Simulation summary

DFT (r2SCAN) gives an O atom (bonded to 2 Ga; to 2 Ga and 1 Zn without the defect; 1.91 Å from the defect) at interstitial H (charge +1; as a hydroxyl; nearest metals Ga at 2.5 Å, Ga at 2.7 Å, In at 2.8 Å, Ga at 3.3 Å and Ga at 3.9 Å) in a-InGaZnO4 at a low density of 4.75 g/cm³ (remark: not checked against measurements; a learned potential made the glass; includes a lasting rearrangement of the glass; without the cell's charged background, about 0.2 eV higher per unit of positive charge; with the core hole its sign may differ) an initial-state ΔBE(O 1s) vs. the O mean in the defect-free film of -0.11 eV and an O 1s BE shift (initial state only, same atom, defective minus pristine) of -0.34 eV.